ordered Sc0.25In0.25Al0.5N (space group P2/m) by DFT (LDA) (remark: doubtful) → electron effective mass 0.54 electron masses
galena (lead sulfide), As_{S}, sublattice concentration 1/16 by DFT-PBE → lattice constant a 6.001 Å, mean distance from the doped site to its 6 nearest neighbours 2.974 Å, change in volume per atom -0.584 %
CoNi3B2(110) surface (space group Fmm2), 7.3 Å slab by DFT-PBEsol → magnetic moment 0.17 μB per atom
NaBeSb (space group P63/mmc), Al_{Be}, biaxial ε∥ = -1.6% on (0001), doping level 1/8 by DFT-HSE06 → calculated gap between filled and empty levels 0.000 eV
HfSe2 (hafnium diselenide), P_{Se} in a sheet, 12.5% P substitution by DFT (LDA) → work function 5.79 eV
ZrTe2 (zirconium ditelluride) (space group P-3m1), Li_{i}^{×}, 27-atom supercell, Zr-rich conditions by PET-MAD-S 1.6 (machine-learned potential) (remark: doubtful: it includes the strain energy of another functional's geometry) → formation energy -1.41 eV
Hf2ZrSe6 (space group C2/m) by PBE0@PBE → calculated band gap 1.57 eV
BN (boron nitride) (space group Fmm2), two-dimensional structure, layer count 2 by rev-vdW-DF2 → electron effective mass 0.45 electron masses
CoNiPt2 (space group I4/mmm) by MACE-MPA-0 (machine-learned potential) → bulk modulus 237 GPa
Rb2O (rubidium oxide) (space group R-3m) by DFT-PBE → calculated band gap 0.21 eV
WMoSi4 (space group C2/m), (110) surface, 11.8 Å film by DFT-PBEsol → calculated band gap 0.00 eV
TeSe(100) surface (space group C2), 16.5 Å slab by DFT-PBE → ionization energy 5.30 eV
HfZr3N4 (space group Imm2), Cl substituting for N (next to 2 Hf and 4 Zr), 12.5% Cl by DFT-r2SCAN → density of states within about 0.4 eV of the Fermi level 0.322 states/eV per atom
CSi7 (space group R3), Al substituting for Si (site 2 of 3), 1 in 28 by DFT-PBEsol → density of states within about 0.4 eV of the Fermi level 0.165 states/eV per atom
AlB3N2P2 (space group Cm) by DFT-r2SCAN → shortest distance between two atoms 1.577 Å
Si2C (disilicon carbide) (space group Imm2), (100) facet, 9.7 Å slab by DFT-PBEsol → electron affinity 4.80 eV